* Pt2PdSrO6 (Cmmm): SOGGA heat of formation -1.08 eV atom⁻¹
* ordered RuGe0.5Si0.5 (Fm-3m): HSE06 (remark: doubtful: it includes the strain energy of another functional's geometry) heat of formation -0.60 eV atom⁻¹
* Al2AsSb (Pmn21): PBEsol heat of formation -0.26 eV atom⁻¹
* ordered Cd0.2Zn0.8S (R3m): r²SCAN heat of formation -0.94 eV atom⁻¹
* InGaSSe (C2/m): r²SCAN (remark: doubtful: it includes the strain energy of another functional's geometry) heat of formation -0.62 eV atom⁻¹
* SnIn2Rh2 (P-3m1): r2SCAN+SOC heat of formation -0.48 eV atom⁻¹
* ZrCrCN (R3m): PBEsol (remark: not the ground state) heat of formation -0.76 eV atom⁻¹
* PbHg4Se4Te (I-4m2): rev-vdW-DF2 (remark: doubtful: it includes the strain energy of another functional's geometry) heat of formation -0.13 eV atom⁻¹
* Nb2TiSi2 (P4/mbm): MS1 heat of formation -0.70 eV atom⁻¹
* WZnO4 (I41/a): HSE06 heat of formation -1.83 eV atom⁻¹ [expt.: WZnO4 (monoclinic, P2/c): formation enthalpy -1230.9 kJ/mol (298 K)]
* SrLi2Al3 (P6/mmm): PBEsol heat of formation -0.19 eV atom⁻¹
* CaPd2AgZn2 (P-3m1): r2SCAN+rVV10 heat of formation -0.44 eV atom⁻¹
* SnFeRuZr (F-43m): RPA@r2SCAN heat of formation -0.46 eV atom⁻¹
* Ru3Sc3Ge2Si (P-62m): r²SCAN heat of formation -0.97 eV atom⁻¹
* InGeSb (P63mc): PET-MAD-S 1.6 (machine-learned potential) heat of formation 0.10 eV atom⁻¹
* Ce2O2Se (P-3m1): r²SCAN heat of formation -3.28 eV atom⁻¹
* ScCsTe2 (R3m): revTPSS (remark: doubtful: it includes the strain energy of another functional's geometry) heat of formation -1.31 eV atom⁻¹
* ordered Ta0.75Nb0.25W (P4/mmm): LDA heat of formation -0.10 eV atom⁻¹
* ScHfAu2 (Fm-3m): RPA@r2SCAN heat of formation -0.58 eV atom⁻¹
* MgZn2SSe2 (P3m1): LAK (remark: doubtful: it includes the strain energy of another functional's geometry) heat of formation -0.83 eV atom⁻¹
* InTe (R-3m): HSE06+D3(BJ) (remark: doubtful: it includes the strain energy of another functional's geometry) heat of formation -0.35 eV atom⁻¹ [expt.: InTe (I4/mcm): formation enthalpy -17.2 kcal/mol (298 K)]
* Sn3HfO8 (Pmmm): LDA (remark: doubtful: it includes the strain energy of another functional's geometry) heat of formation -2.40 eV atom⁻¹
* In2B4N3P3 (C222): PET-OMAD-S (machine-learned potential) heat of formation -0.12 eV atom⁻¹
* FeNi3B2 (Fmm2): r²SCAN (remark: not the ground state) heat of formation -0.23 eV atom⁻¹
* Pb2Sn2S2TeSe (Pm): LDA heat of formation -0.41 eV atom⁻¹
* ScZrNi2 (Fm-3m): TM (remark: doubtful: it includes the strain energy of another functional's geometry) heat of formation -0.38 eV atom⁻¹
* TiHfOS (R3m): HSE06 heat of formation -1.82 eV atom⁻¹
* Au5Sr (F-43m): HSE06 heat of formation -0.41 eV atom⁻¹
* MoBiSr4H4 (Cmmm): HSE06 heat of formation -0.28 eV atom⁻¹
* V2NbTa2N5 (P3m1): PBEsol heat of formation -1.29 eV atom⁻¹
* Zn2C (P63/mmc): r²SCAN heat of formation 0.90 eV atom⁻¹
* LaCsO2 (R-3m): r²SCAN heat of formation -2.85 eV atom⁻¹